Computed values

Rh8Hf (I4/mmm, No. 139) | r²SCAN | electronic density of states at the Fermi level N(EF) 1.11 per eV per atom
Ni2ScSi (P6_3/mmc, No. 194) | r²SCAN | V/N 13.6 Å^3/atom